cubic NiP2 (Pa-3), temperature: 300, doping: 20
functional: a constant relaxation time in r2SCAN with spin-orbit coupling
Seebeck coefficient at 300 K and an electron concentration of 10²⁰ cm⁻³ in the constant relaxation time approximation: 36 uV/K
S (p-type, 10²⁰ cm⁻³, 300 K, constant τ): 100 uV/K

RbBi2F7 (Cmm2)
functional: PBE0
mean atomic volume: 19 Å³/atom

N1 O3 P1 Zr1 (Ima2)
functional: r2SCAN+D4
total magnetic moment per atom: 0.0 μB/atom

TmHg3 (P63/mmc)
functional: PBEsol, at 300 K with vibrations
atomic volume at 300 K with phonon contributions (PBEsol): 22.37 Å³/atom